According to PBE, a neutral Sr vacancy defect (Vac_Sr) in cubic SrHfMoO6 (F-43m, cubic) (36-atom cell) has an average nearest-neighbor outward relaxation at the defect site of 0.091 Å and a maximum displacement of a host atom from its unrelaxed position of 0.111 Å.